{"compound": "monoclinic Sr4NiZn3", "space_group": "Pm", "method": "r2SCAN", "remark": "the magnetic order is undecided", "maximum local magnetic moment [μB]": 0.06, "μ0M [T]": 0.00, "magnitude of the spin polarization at the Fermi level [%]": 4}
{"compound": "orthorhombic CaVO3", "method": "r2SCAN+U", "maximum local magnetic moment [μB]": 0.75, "μ0M [T]": 0.00, "ferromagnetic stabilization energy relative to the lowest competing magnetic order [meV per magnetic atom]": -35}
{"compound": "perovskite DyFeO3", "observed": "saturation magnetisation 0.01281 T (orthorhombically distorted perovskite)", "method": "r2SCAN+U", "remark": "4f moments left out", "maximum local magnetic moment [μB]": 3.93, "μ0M [T]": 0.00, "ferromagnetic stabilization energy relative to the lowest competing magnetic order [meV per magnetic atom]": -207}
{"compound": "tetragonal Fe4Pt5", "space_group": "I4/mmm", "method": "r2SCAN", "remark": "the magnetic order is undecided", "maximum local magnetic moment [μB]": 3.34, "μ0M [T]": 1.36, "magnitude of the spin polarization at the Fermi level [%]": 52}
{"compound": "rhombohedral YMoF6", "space_group": "R-3", "method": "r2SCANh", "maximum local magnetic moment [μB]": 1.74, "μ0M [T]": 0.00, "ferromagnetic stabilization energy relative to the lowest competing magnetic order [meV per magnetic atom]": -3}
{"compound": "hexagonal TmMn6Si6", "space_group": "P6/mmm", "method": "r2SCAN", "remark": "4f moments left out", "maximum local magnetic moment [μB]": 2.23, "μ0M [T]": 0.00, "magnitude of the spin polarization at the Fermi level [%]": 0.00, "ferromagnetic stabilization energy relative to the lowest competing magnetic order [meV per magnetic atom]": -15}
{"compound": "monoclinic Zn2V4O9", "space_group": "C2/c", "method": "r2SCAN+U", "remark": "the magnetic order is undecided", "maximum local magnetic moment [μB]": 1.47, "μ0M [T]": 0.00, "ferromagnetic stabilization energy relative to the lowest competing magnetic order [meV per magnetic atom]": -5}
{"compound": "Ag3TiTe4", "space_group": "Cmmm", "method": "r2SCAN+rVV10", "remark": "the magnetic order is undecided", "maximum local magnetic moment [μB]": 0.34, "μ0M [T]": 0.01, "magnitude of the spin polarization at the Fermi level [%]": 9, "ferromagnetic stabilization energy relative to the lowest competing magnetic order [meV per magnetic atom]": 2}